Calculated properties

amorphous SiO2 with 4.1 F per nm², ligand transfer F* + GeCl4 → Cl* + GeFCl3, which hands Cl to a top Si atom (originally bonded to 3 O and 1 F), 1.45 nm² cell | ωB97M-V//r2SCAN+rVV10 (remark: r2SCAN+rVV10 missed its lab check on barriers; one patch of a glass that a learned potential made; the surface is metastable, as it has a lower form) | barrier height measured from the adsorbed state: 2.14 eV | ΔE_TS (relative to the separated reactants): 1.55 eV | activation energy of the reverse reaction, measured from the adsorbed products: 1.11 eV | overall barrier including desorption (largest rise from any state to a later one): 2.14 eV